[r2SCAN+rVV10] H₂O₂ adsorbed on the clean anatase TiO₂(101) surface, non-dissociative adsorption, θ = 0.86 nm⁻²: Bader net charge on the adsorbed molecule or its fragments = 0.01 e, E_vac(after adsorption) − E_vac(before adsorption) = 0.15 eV
[rev-vdW-DF2] MoI₂(ads) on Mo(321) (remark: some starts fell apart, so it may be short-lived): net adsorbate charge (Bader partitioning of the electron density) = -0.76 e, adsorbate-induced work function change, one adsorbate per 1.11 nm² = -0.15 eV, ω_max of the adsorbate (harmonic) = 215 1/cm